Formula	Symmetry	Case	Functional	Remark	Log10 of the vacancies per host atom needed to trap half of the Cl (100 °C)	Log10 of the vacancies per host atom needed to trap half of the Cl (400 °C)	Log10 of the vacancies per host atom needed to trap half of the Cl (800 °C)
PtAl2	Fm-3m	Cl trapped at a vacancy of Pt	r2SCAN+rVV10 on rescaled r2SCAN geometries	not checked against measurements; a lower, broken-up form of the interstitial isn't counted	-54.7	-30.1	-18.6